| Compound | Symmetry | Case | Method | Average DOS within approximately ±0.2 eV of the Fermi level [states/eV per atom] |
|---|---|---|---|---|
| Y<sub>3</sub>LuTe<sub>2</sub>SeS | Pm, monoclinic | - | r²SCAN | 0.321 |
| Ir<sub>2</sub>Cu<sub>2</sub>Al<sub>3</sub> | I4mm, tetragonal | constrained to the Co<sub>2</sub>Cu<sub>2</sub>Al<sub>3</sub> lattice | HSE06 | 0.188 |